r²SCAN run on Hf7Rh2B10 (hafnium rhodium boride) (space group Cmmm, #65) finished: magnetic moment per atom = 0.0 μB per atom